Simulation summary

crystal; functional; remark; result
film of tetragonal NdOCl (001) on tetragonal CdSnP₂ (100); r2SCAN+rVV10; -; "work of separation 0.509 J m-2; shortest distance across the interface 3.09 Å; interface dipole potential step ΔV 0.229 eV"
film of hexagonal Ti₂GaC (0001) on cubic Cu (100), lattice match 3; r2SCAN+rVV10; -; "work of separation 4.32 J m-2; shortest distance across the interface 2.54 Å; ΔΦ (Ti₂GaC relative to Cu) 0.191 eV"
film of tetragonal BaAu₂O₄ (110) on cubic RbAu (110); r2SCAN+rVV10; -; "work of separation 1.91 J m-2; shortest distance across the interface 2.08 Å; interface dipole potential step ΔV 3.17 eV"
Sc (0001) on top of rock salt-structured KBr (001); r2SCAN+rVV10; this method failed a lab check: a work of adhesion's change between two substrates; "work of separation 0.380 J m-2; work of adhesion (capped at twice the metal surface energy) 0.384 J m-2; Young's contact angle 138 °"
film of cubic Al (111) on hexagonal BaAl₂O₄ (0001); r2SCAN+rVV10; this method failed a lab check: work of separation; work of separation 1.08 J m-2
film of cubic Sc₃InN (100) on tetragonal Ba₂HfS₄ (001); r2SCAN+rVV10; this method failed a lab check: work of separation; work of separation 1.19 J m-2
film of hexagonal Hf (10-11) on tetragonal CrO₂ (110); r2SCAN+rVV10; -; "work of separation 6.70 J m-2; shortest distance across the interface 2.08 Å; ΔΦ (Hf relative to CrO₂) -1.99 eV"
film of tetragonal Sn (100) on cubic V (110); r2SCAN+rVV10; -; "work of separation 2.95 J m-2; shortest distance across the interface 2.75 Å; ΔΦ (Sn relative to V) -0.844 eV"